Calculated properties

thermal ALD of Rh on Rh(211) from Rh(EtCp)(chd), then H2O, doses: 10 Pa for 2 s then 100 Pa for 10 s, with 5 s purges, chd: 1,3-cyclohexadiene by a mean-field microkinetic model on r2SCAN+rVV10//rev-vdW-DF2 (worse than guessing on published processes) (remark: this model missed its lab check; every site acts as a step edge in the model; the precursor already loosens a ligand as it lands; the model has no sink for the precursor's carbon, so any that stays limits growth; the slab's lower magnetic state isn't used; no growth of Rh, with solid C favoured; that may be false, as this functional puts deposition too far uphill) → net growth per cycle (GPC) of Rh at 100 °C 0.00 atoms/nm², net growth per cycle (GPC) of Rh at 200 °C 0.00 atoms/nm²